GGA-PBEsol gives Zr₂CaBaO₆ in No. 38 a min. optical phonon freq. at Γ (imag. as negative) of -96.20 cm-1.
GGA-PBEsol predicts that rubidium tetrabromopalladate (Rb₂PdBr₄) in No. 123 has a min. optical phonon freq. at Γ (imag. as negative) of 55.16 cm-1, an orientationally averaged electronic relative permittivity εr,∞ of 3.067 and an orientationally averaged refractive index in the long-wavelength limit of 1.751.
PW91 gives NiAs-type nickel(II) telluride ((0001)-plane biaxial strain: +0.5%) a min. optical phonon freq. at Γ (imag. as negative) of 79.60 cm-1.
AM05 predicts that GeSi₇ in No. 25 (under +1.5% shear between [100] and [010]) has a min. optical phonon freq. at Γ (imag. as negative) of 104.3 cm-1.